DFT results

crystal	system	functional	remark	CQ(⁶⁹Ga) [MHz]	EFG asymmetry parameter η
GaN	point defect Niᵢ, charge +1, spin 1/2, about Cs symmetry, nucleus: Ga with 4 N at 1.90 to 2.04 Å and 1 Ni at 2.38 Å, 2.38 Å from the atom with the most spin	HSE06	the sign means little, as η is near 1	28.3	0.98